We ran r2SCAN+SOC on Ti₃Ru (Fm3̄m) (at a pressure of 10 GPa) and found that its net magnetic moment μ is 0.67 μB per atom.